DFT results

| crystal | symmetry | case | theory | γ_surf [J m⁻²] |
|---|---|---|---|---|
| SrRuIn4 intermetallic | Pmma, #51 | (001) slab | r²SCAN | 0.74 |